Computed values

| Formula | Space group | Functional | Bulk modulus [GPa] |
|---|---|---|---|
| WPtCu | P4/nmm, #129 | PET-OMat-S (machine-learned potential) | 216 |
| La3RuZn2 | P4/mmm | HSE06 | 55 |
| TiNbWRu | Pmmm, #47 | MACE-MPA-0 (machine-learned potential) | 229 |
| LiInS2 | P-3m1, #164 | PBEsol | 53 |
| Cs2SrPbBi2 | P-4m2, #115 | HSE06 | 15 |
| TiTaW2 | F-43m, #216 | EAM (force field) | 204 |
| NaCdP | P63/mmc, #194 | PBEsol | 36 |
| PbSn5S6 | C2/m, #12 | PBEsol | 60 |
| pyrite-type PtBi2 | - | PBEsol | 96 |
| Ga4BSb5 | R3m, #160 | PBEsol | 58 |
| In2Al4P3As3 | P3m1, #156 | GFN1-xTB (tight binding) | 66 |
| HfNi2Cu | P4/mmm | PBEsol | 178 |